Computed values

Formula; Space group; Case; Method; Remark; Result; observed
Cs2SnI6; Fm-3m; -; PBEsol+D3(BJ); doubtful: the run may have ended in a false, metastable or unconverged electronic or spin state; "modulus of rigidity (Hill average) 7.55 GPa; modulus of elasticity (Hill average) 20.50 GPa; elastic stiffness constant C11 26.97 GPa; elastic stiffness constant C12 22.53 GPa; Voigt-Reuss-Hill Poisson ratio ν_VRH 0.358"; -
zinc-blende Si0.5Sn0.5; -; -; r2SCAN; -; volume 27.2 A^3/atom; -
3R-MoSe2; R3m; -; LDA; -; hole effective mass m_h* harmonically averaged over directions 0.937 m0; MoSe2 (phase not stated): hole mass 0.67 m_e (monolayer, spin-resolved, lighter of two spin-split valence bands)
Ag4BrClI2; I4mm; -; MACE-MPA-0+D3(BJ) (machine-learned potential); doubtful: it relaxed to a cell whose proportions differ from the given one's by over 8%; E_form -0.45 eV/atom; -
ordered AlSe0.5S0.5; P-6m2; -; r2SCAN+rVV10; -; "calculated maximum gap around the Fermi energy 1.498 eV; calculated energy separation between the highest filled and lowest empty states 1.498 eV"; -
BN; P-6m2; 2D form, 1L; LDA; -; hole effective mass m_h* harmonically averaged over directions 0.617 m0; -
Ti2MoCN2; P-6m2; O substituting for N, 1 in 8; LDA; doubtful: it includes the strain energy of another functional's geometry; energy of substitution -1.06 eV; -
B2NP; R3m; -; PBE; -; volume 8.9 A^3/atom; -
VMnC; I-4m2; (100) face, t_film = 5.9 Å; PBEsol; doubtful; mean density of states in a window of roughly ±0.2 eV centred on E_F 1.051 states/eV per atom; -
Al2AsSb; R3m; neutral Sb vacancy, 28-atom cell; LDA; doubtful: the moment doesn't fit the electron count, so bands are partly filled on this k-mesh; "total magnetic moment per cell 0.813 μB; largest single-site spin moment (m_max) 0.167 μB"; -
alpha-WSi2; -; Ge dopant on a Si site (GeSi), 1 out of 18; MACE-MPA-0 (machine-learned potential); -; energy of substitution 0.73 eV; -
RuGeS; Pmn21; -; PBE0@PBE; -; calculated VBM–CBM gap 1.91 eV; -
Ge2Bi2S5; Cm; -; r2SCAN; -; mean bond length at the Bi site for 6-fold coordination 2.835 Å; -
VTeSe; -; Ta dopant on a vanadium site (Ta_V) in a sheet, 8.33% Ta substitution; LDA; -; "out-of-plane distance between the outermost atoms 3.372 Å; average distance from the dopant site to its 6 nearest neighbors 2.644 Å; per-atom area change ΔA/A_0 0.798 %"; -
ordered W0.25Mo0.75; Cmmm; (010) face, t_film = 6.7 Å; LDA; doubtful: it includes the strain energy of another functional's geometry; surface energy σ 3.39 J/m²; -
M'-type YTaO4; -; (010) face, t_film = 10.8 Å; PBE; -; E_vac − E_CBM 3.35 eV; -